First-principles data

crystal & symmetry & functional & remark & result \\
\hline
Cs2PSe5 & P-1 & r2SCAN+rVV10 & - & electron effective mass m_n* (density of states) 1.8 m_e; N_C (300 K) 6.1e+19 cm^-3; energy distance from the lowest conduction band to the next 0.40 eV; hole eff. mass 2.4 m_e; DOS effective mass m*_DOS (holes) 3.8 m_e; N_v at 300 K 1.9e+20 cm^-3 \\
monoclinic Pb2MgUO6 & No. 14 & r2SCAN shifted to the HSE06 gap & - & n(589 nm) nearly ⊥ ab 2.34; refractive index for 589 nm light polarised parallel to the b-axis 2.39; refractive index n at 4° from [100] (λ = 589 nm) 2.42 \\
tetragonal LaAu4 & No. 139 & r²SCAN & - & reflectance at 450 nm 41 %; reflectance at 550 nm 60 %; reflectance at 633 nm 69 %; reflectance at 650 nm 69 % \\
rhombohedral Sc2CoNi3 & No. 166 & r²SCAN & - & abs. cross section per particle volume (small sphere in water, 400–700 nm) 16 μm²/μm³; abs. cross section per particle volume (small sphere in water, 700–1350 nm) 3.9 μm²/μm³ \\
monoclinic Ba4U3O10 & No. 5 & r2SCAN+U shifted to the HSE06 gap & - & calculated offset of the absorption onset above the band gap 0.39 eV; lowest photon energy with direct absorption coefficient α_dir ≥ 10 μm⁻¹ 5.66 eV; linear absorption coefficient (direct transitions, 589 nm) 1.1 per μm; limiting efficiency of a 0.5-micrometre-thick solar cell based on the direct absorption spectrum 17.5 % \\
monoclinic Hg2TcCl8 & No. 12 & r2SCAN+rVV10 & - & magnetization M 0.00 μB per atom \\
orthorhombic NbVMo14 & No. 65 & r²SCAN & - & width of the hyperbolic frequency range 0.00 eV; mean interband ε″ (800–2500 nm) 27 \\
ottemannite tin sesquisulfide & - & r2SCAN+rVV10 & - & elastic stiffness C11 36.0 GPa; elastic stiffness C12 26.4 GPa; elastic stiffness C13 18.0 GPa; elastic stiffness C22 99.8 GPa; elastic stiffness C23 21.6 GPa; elastic stiffness C33 36.7 GPa \\
monoclinic InTiVCl6 & No. 15 & HSE & - & calculated direct band gap 2.18 eV \\
triclinic C30H28O4S4 & No. 2 & r2SCAN+rVV10 & - & number of electrons in occupied 2p states per C atom 2.8; occupied C 2p band center relative to the valence band maximum -5.12 eV; number of electrons in occupied 1s states per H atom 0.7; occupied H 1s band center relative to the valence band maximum -5.64 eV; number of electrons in occupied 2p states per O atom 4.4; occupied O 2p band center relative to the valence band maximum -5.02 eV \\
orthorhombic Sr2PdO4 & No. 55 & r2SCAN shifted to the HSE06 gap & - & RI (long-wavelength limit) 2.30; electronic dielectric constant 5.28; real refractive index (589 nm) 2.48; zero-frequency electronic birefringence Δn(0) 0.266; Δn(589 nm) 0.332; lowest photon energy with direct absorption coefficient α_dir ≥ 1 μm⁻¹ 2.45 eV \\
triclinic C12H19Cl3N2O & No. 1 & r2SCAN+rVV10 & - & shortest H–Cl bond length 2.08 Å \\
orthorhombic Sc6NbAl5 & No. 71 & r²SCAN & - & N(E_F) 0.58 per eV per atom \\
tetragonal GaTiTaO6 & No. 102 & r²SCAN & - & electric field gradient (EFG) V_zz at gallium nuclei -1.43 ×10²¹ V/m²; Ga quadrupolar asymmetry parameter η_Q 0.56; magnitude of the Ga quadrupole coupling constant 5.92 MHz; frequency of the uppermost Ga NQR line 3.11 MHz; electric field gradient (EFG) V_zz at titanium nuclei 1.79 ×10²¹ V/m²; Ti quadrupolar asymmetry parameter η_Q 0.61 \\
trigonal Te2Se & No. 164 & r2SCAN+rVV10 & - & reflectance at 450 nm 95 %; reflectance at 550 nm 95 %; reflectance at 633 nm 94 %; reflectance at 650 nm 94 % \\
triclinic ZnGa6Sn & No. 2 & r²SCAN & - & bulk elastic modulus 59 GPa \\
hexagonal Ti10In3Sb3 & No. 189 & r²SCAN & - & N(E_F) 0.63 per eV per atom \\
monoclinic Pd6SnB2 & No. 12 & r²SCAN & - & N(E_F) 0.31 per eV per atom \\
CeB4 & P4/mbm & r²SCAN & - & L* (CIELAB colour) 79; CIELAB a* -5; CIELAB yellow-blue coordinate b* 2; chroma C* 6 \\
rhombohedral Mg4NiCu2 & No. 166 & r²SCAN & - & mean Mg Bader volume 6.9 Å3; mean Ni Bader volume 23.7 Å3; mean Cu Bader volume 32.4 Å3 \\
orthorhombic Mg2Cu5Zn5 & No. 47 & r²SCAN & - & ε_2^inter(0.5 eV) 39; ε_2^inter(0.75 eV) 47; ε_2^inter(1 eV) 37; ε_2^inter(1.25 eV) 26; ε_2^inter(1.5 eV) 23; ε_2^inter(2 eV) 15 \\
triclinic C7H7N13O7 & No. 2 & r2SCAN+rVV10 & - & mean C Bader volume 6.9 Å3; mean H Bader volume 2.1 Å3; mean O Bader volume 15.3 Å3; mean N Bader volume 11.5 Å3 \\
tetragonal FeNi3Pt12 & No. 123 & r²SCAN & - & atomic volume 14.4 Å^3/atom \\
rhombohedral Li3DySe3 & No. 148 & r²SCAN & 4f levels left out & calculated E_gap 2.96 eV \\
tetragonal Sr2MgPd4P3 & No. 115 & r²SCAN & - & ΔH_f -0.85 eV per atom \\
monoclinic Ag5In2 & No. 15 & r²SCAN & - & shortest Ag–In bond length 2.85 Å; NN Ag–Ag separation 2.87 Å \\
monoclinic K3Ca2UTe6 & No. 12 & HSE & - & calculated E_gap 1.58 eV \\
monoclinic Mn4(C2O4)(PO4)2·2H2O & No. 14 & r2SCAN+U+rVV10 & - & G-modulus 23.3 GPa; Young's modulus 62.7 GPa; Poisson coefficient 0.34; ρ 2.98 g/cc; bulk modulus 66.8 GPa; universal anisotropic index 2.1 \\
tetragonal Ta2MnCo9 & No. 123 & r²SCAN & - & mean Ta Bader volume 12.4 Å3; mean Mn Bader volume 10.6 Å3; mean Co Bader volume 11.9 Å3 \\
triclinic C4H6N4O8 & No. 2 & r2SCAN+rVV10 & - & electron effective mass m_n* (density of states) 9.5 m_e; N_C (300 K) 7.4e+20 cm^-3; energy distance from the lowest conduction band to the next 0.01 eV; hole eff. mass 13 m_e; DOS effective mass m*_DOS (holes) 11 m_e; N_v at 300 K 9e+20 cm^-3 \\
orthorhombic Cu2CdSiSe2S2 & No. 42 & r²SCAN & - & G-modulus 28.1 GPa; Young's modulus 74.9 GPa; Poisson coefficient 0.33; ρ 4.92 g/cc; bulk modulus 73.3 GPa; universal anisotropic index 0.84 \\
Pt5CuP & P4/mmm & r²SCAN & - & shortest Pt–P bond length 2.43 Å; shortest Pt–Cu bond length 2.74 Å \\